DFT results

compound & symmetry & theory & volume [Å³/atom] \\
\hline
r-boron monosulfide & R-3m, rhombohedral & r2SCAN+rVV10 & 13.7 \\